First-principles data

## H atom in an interstitial position near the boundary between nitrided SiO2 and 4H-SiC polar faces, 1.2 Å into the amorphous SiO2 from interface 2, the C face, (000-1), of 4H-SiC against nitrided SiO2, bonded to 1 N at charge +1, bonded to 1 O at charge -1
TASK results
remark: one site in one model; a metastable level in HSE06; the H stays a proton, with its electrons on the stack's own atoms; its depth differs with its charge; the same calculation in HSE06 missed its lab check
transition level above valence band of 4H-SiC (+1/0): 1.61 eV

## O vacancy near the Al2O3/4H-SiC(0001) interface, 2.2 Å from the C-face 4H-SiC (000-1) interface (interface 2) into the amorphous Al2O3, bonded to 3 Al
HISS results
remark: one site in one model; a metastable level in HSE06; includes a wider rearrangement of the stack; not converged with the cell's size; a lower structure may be missing; the same calculation in HSE06 missed its lab check
transition level above valence band of 4H-SiC (+2/+1): 2.08 eV